DFT results

cubic VRuAs (111) surface (F-43m) by r²SCAN (remark: may be polar) -> specific surface energy 1.96 J m-2
hexagonal TiAs (20-21) surface (P63/mmc) by PBEsol -> specific surface energy 1.39 J m-2
rhombohedral Y2Mn3Si (11-23) surface (R-3m) by r²SCAN -> specific surface energy 1.36 J m-2
tetragonal SmCrCoSi2 (104) surface (P4/nmm) by r²SCAN -> specific surface energy 1.77 J m-2
rhombohedral Li2RuNbO6 (20-25) surface (R3) by r²SCAN (remark: may be polar) -> specific surface energy 1.27 J m-2
monoclinic W2Ga2Al2Si (001) surface (C2/m) by r²SCAN -> specific surface energy 1.68 J m-2
rhombohedral Fe6UO12 (21-31) surface (R-3) by r²SCAN (remark: perhaps lowered by a distortion) -> specific surface energy 0.74 J m-2
Ga2O3 (Im-3m), (210) surface by r²SCAN (remark: may be polar) -> specific surface energy 1.01 J m-2
cubic KBe4P3 (211) surface (P-43m) by r²SCAN -> specific surface energy 0.43 J m-2
cubic Mn4Zn3Ga (100) surface (Im-3m) by r²SCAN -> specific surface energy 1.50 J m-2
LiCuTe (F-43m), (110) surface by r²SCAN+rVV10 -> specific surface energy 0.41 J m-2
L12 Fe3Al (221) surface by r²SCAN -> specific surface energy 2.41 J m-2